According to DFT (r2SCAN), rhombohedral Fe3Si2 (space group R-3m, No. 166) (-2.25% biaxial strain parallel to (0001)) has a density of states within about 0.2 eV of the Fermi energy of 0.519 states/eV per atom, a degree of spin polarisation around E_F of -14.97 % and a maximum site-projected spin moment of 2.148 μ_B.

At the MN12-SX level, tetragonal Ag2PtSc (space group P4/mmm, No. 123) shows a density of states within about 0.2 eV of the Fermi energy of 0.450 states/eV per atom and a ⟨v_F⟩ of 6.541 10⁵ m/s.

At the hybrid DFT (HSE06) level, Hf5Sb4 (space group I4/m) (on the lattice of Hf5Bi4) shows a density of states within about 0.2 eV of the Fermi energy of 0.711 states/eV per atom.

According to DFT (PBEsol), trigonal C2Pb2Ta3Ti (space group P3m1, No. 156) (lattice fixed to that of Ta3TiC2Ge2) has a density of states within about 0.2 eV of the Fermi energy of 0.342 states/eV per atom, a Voigt–Reuss–Hill shear modulus of 139.7 GPa, a Young's modulus (Voigt–Reuss–Hill average) of 365.6 GPa, an elastic constant C11 of 445.6 GPa, an elastic constant C12 of 223.1 GPa and an elastic constant C13 of 259.8 GPa.

According to DFT (r2SCAN), SnReTe4 (space group C2/m) has a density of states within about 0.2 eV of the Fermi energy of 0.488 states/eV per atom, a degree of spin polarisation around E_F of 12.01 % and a maximum site-projected spin moment of 1.405 μ_B.

At the WC level, tetragonal CaCoGa2Ni (space group P4_2/mmc, No. 131) shows a density of states within about 0.2 eV of the Fermi energy of 0.552 states/eV per atom.

According to hybrid DFT (HSE06), trigonal As3B2Ga2Sb (space group P3m1, No. 156) (-2% biaxial strain parallel to (10-10)) has a density of states within about 0.2 eV of the Fermi energy of 0.112 states/eV per atom, an E_strained − E_unstrained of 8.483 meV/atom and a half-trace of the in-plane stress tensor (compression negative) of -4.133 GPa.

According to DFT (r2SCAN), tetragonal In2Mg2PdPtZr2 (space group P-4m2, No. 115) has a density of states within about 0.2 eV of the Fermi energy of 0.345 states/eV per atom.